Computed values

Within PBEsol, Sr2CdZnO2Se2 (space group No. 156) (same cell size and shape as Sr2CdZnO2S2) is found to have a hole mass (harmonic mean over directions) of 0.428 m_e, a shear modulus (Hill average) of 28.27 GPa, a Young's modulus (Hill average) of 76.14 GPa, an elastic constant C11 of 128.8 GPa and an elastic constant C12 of 75.78 GPa.
ordered HfSe0.5S0.5 (space group No. 164) (same cell size and shape as Ti2SeS) was studied in HSE06, where its density of states within about 0.4 eV of the Fermi level equals 0.308 states/eV per atom.
CuMn2O4 (space group No. 227) (AFM ↑↑↓↓) was studied in MS2, where its net moment equals 0.0 μB/atom.
Within HSE06, InAl7As7P (space group No. 8) (under biaxial strain of -3% in the (100) plane) is found to have a computed smallest direct gap of 1.790 eV.